First-principles data

With DFT-LDA, we obtain for the (110) surface of HfZrAg [I4mm] (11.3 Å film) a D(E) averaged from about 0.2 eV below to about 0.2 eV above E_F of 1.168 states/eV per atom. With HISS, we obtain for the YNb2B6 (10-10) surface [P6/mmm, #191] (film 14.1 angstroms in thickness) a D(E) averaged from about 0.2 eV below to about 0.2 eV above E_F of 0.160 states/eV per atom. Calculations on a (100) film of Ti3GaAl2 (about 8 Å thick ({112} on the underlying tetragonal axes)) with WC+SOC yield a D(E) averaged from about 0.2 eV below to about 0.2 eV above E_F of 1.226 states/eV per atom. Calculations on calcium triphosphide (CaP3) [C2/m, #12] with DFT (PBEsol) yield a D(E) averaged from about 0.2 eV below to about 0.2 eV above E_F of 0.066 states/eV per atom. With SOGGA, we obtain for Zr3B4 [Immm] a D(E) averaged from about 0.2 eV below to about 0.2 eV above E_F of 0.478 states/eV per atom. Calculations on the TiVC (11-20) surface [R3m, #160] (film 6.0 angstroms in thickness) with DFT (PBEsol) yield a D(E) averaged from about 0.2 eV below to about 0.2 eV above E_F of 0.833 states/eV per atom. With DFT-LDA, we obtain for the La2O3-type diuranium trinitride (0001) surface (film 11.3 angstroms in thickness) a D(E) averaged from about 0.2 eV below to about 0.2 eV above E_F of 1.357 states/eV per atom, a near-E_F spin polarization of 57.26 % and a maximum local spin moment of 1.461 Bohr magnetons. With BLYP, we obtain for Ti4SbN2S [P-6m2] a D(E) averaged from about 0.2 eV below to about 0.2 eV above E_F of 0.500 states/eV per atom.